DFT results

## Mg-Pt-Sn compound Mg₂PtSn (space group P4/mmm)
LDA results
lowest Γ-point phonon frequency excluding acoustic modes (imaginary reported as negative): 56.02 cm-1

## Fe-Ir compound Fe₅Ir (space group P4/mmm)
PBEsol results
lowest Γ-point phonon frequency excluding acoustic modes (imaginary reported as negative): 113.9 cm-1

## Au-Ag-Zn compound AuAg₆Zn₂ (space group C2/m)
PET-OMat-S (machine-learned potential) results
lowest Γ-point phonon frequency excluding acoustic modes (imaginary reported as negative): 43.27 cm-1

## Mo-Ru-Co compound MoRu₂Co (space group P6̄m2)
PET-OMat-S (machine-learned potential) results
lowest Γ-point phonon frequency excluding acoustic modes (imaginary reported as negative): 103.8 cm-1